First-principles data

Crystal	System	Method	Remark	Lower bound on the mean static permittivity	Static dielectric constant perpendicular to the layers	Lower bound on the static permittivity along a	Lower bound on the static permittivity along b	Static permittivity ε_c
perovskite SrTiO3/SrZrO3 (001) superlattice	alternating 3 and 1 cation layers, stress-free, SG Pc (No. 7), pseudocubic a ≤ b, single-domain, T = 0 K, clamped lattice	DFT (LDA)	the same calculation in r2SCAN+rVV10 missed its lab check; the cell is polar, so this may be a frozen ferroelectric's response; its symmetry isn't settled; omits the quantum motion that keeps real SrTiO3 non-polar	170	102	210	210	102